Calculated properties

Ti<sub>2</sub>CN (space group #141), Cl<sub>i</sub>, Cl_C plus the kicked-out C atom, p_HCl = p_H<sub>2</sub> = 1 bar, competing compounds not considered / r2SCAN meta-GGA (remark: not checked against measurements; the lowest interstitial has a host atom off its site, which may take a high barrier to reach; in the undisturbed crystal it would dissolve less, bind to vacancies much more strongly and perhaps move faster; the small cell strains the interstitial, raising its energy) / log₁₀ c<sub>eq</sub> (dissolved Cl atoms per host atom, T = 100 °C): -108.0 / log₁₀ c<sub>eq</sub> (dissolved Cl atoms per host atom, T = 400 °C): -62.1 / log₁₀ c<sub>eq</sub> (dissolved Cl atoms per host atom, T = 800 °C): -40.7